{"compound": "zinc-blende gallium arsenide", "space_group": "No. 216", "system": "Be–vacancy defect pair (Be_Ga–V_Ga), net spin 0 μB at charge 0 and 1 μB at charge -1, in a metastable form at charge -1", "method": "HISS", "remark": "the same atoms are lower as another defect; the spin is unsure; may be a broken-symmetry spin state; such barriers missed their lab check, and real ones can be far lower", "ΔE_b for h⁺ capture (Marcus), initial charge state -1 [eV]": 0.03}
{"compound": "amorphous oxide of In and Ga in the atomic ratio 2:1", "system": "In atom (bonded to 4 O at 1.99 to 2.20 Å), defect-free, quenched sample 5", "method": "r2SCAN with semicore states", "remark": "such values missed their lab check, which had only other elements; a learned potential made the glass", "indium-115 quadrupolar coupling C_Q [MHz]": -363}
{"compound": "amorphous Ga-Zn oxide (Ga:Zn = 1:5)", "system": "O atom (bonded to 1 Ga and 2 Zn; 3.94 Å from the defect) at interstitial H (charge -1; as a hydroxyl; nearest metals Ga at 2.3 Å, Zn at 2.6 Å, Zn at 2.7 Å, Ga at 2.7 Å and Ga at 3.4 Å)", "method": "LAK on r2SCAN geometries", "remark": "such values missed their lab check; a learned potential made the glass; metals trap two of the electrons, and in HSE06 such forms are almost never as stable as charge +1", "¹⁷O quadrupole coupling constant (C_Q) [MHz]": 4.35}
{"compound": "m-hafnium oxide", "system": "Sr–vacancy defect pair (Sr_Hf–V_O), charge +1, spin 1/2, on the O site with 3 Hf at a mean 2.08 Å, about C1 symmetry", "method": "r2SCAN on HSE06 geometries", "remark": "this charge is never the stable one", "total net spin on hafnium atoms [electrons]": -0.04, "total net spin on oxygen atoms [electrons]": 1.03, "total net spin on strontium atoms [electrons]": 0.01}